First-principles data

| crystal | case | functional | remark | e²qQ/h of ²⁷Al [MHz] | ∫(ρ↑ − ρ↓) dV over the atom's Voronoi cell [electrons] |
|---|---|---|---|---|---|
| corundum (Al2O3) | complex formed by a Ca dopant on an Al site and a Zr dopant on an Al site, charge +2, spin 1, about C1 symmetry, nucleus: Al with 6 O at 1.79 to 2.16 Å, 2.16 Å from the atom with the most spin | PBEsol on HSE06 geometries | - | -7.16 | -0.002 |
| AlN | Sb dopant on a N site, charge +3, spin 3/2, about C3v symmetry, nucleus: Al with 4 N at 1.87 to 1.98 Å, 1 Sb at 2.54 Å and 3 Al at 2.55 Å, 2.54 Å from the atom with the most spin | PBEsol on HSE06 geometries | the ground state is unsure | 7.74 | 0.046 |